{"compound": "atomic Br adsorbed on bare Rh(111)", "system": "coverage 1.01 per nm²", "method": "RPBE", "shortest bond from adsorbate Br to surface Rh [Å]": 2.58}